PBEsol+DMFT run on HfTi2C (Cmmm) finished: largest lasting moment of a d shell in the paramagnet = 0.124 μB, largest instantaneous moment of a d shell = 1.589 μB, mass enhancement of the quasiparticles = 1.122
PBEsol+DMFT run on (0001)-oriented Co₄Fe surface (R3̄m), d_slab = 12.0 Å finished: largest lasting moment of a d shell in the paramagnet = 2.282 μB, largest instantaneous moment of a d shell = 2.599 μB
PBEsol+DMFT run on B2 cobalt monosilicide, Au-for-Co substitution (AuCo), 1 of 16 replaced finished: largest lasting moment of a d shell in the paramagnet = 0.255 μB, largest instantaneous moment of a d shell = 1.326 μB
PBEsol+DMFT run on CoNb₄As (P4/mcc) finished: largest lasting moment of a d shell in the paramagnet = 0.128 μB, largest instantaneous moment of a d shell = 1.746 μB, mass enhancement of the quasiparticles = 1.152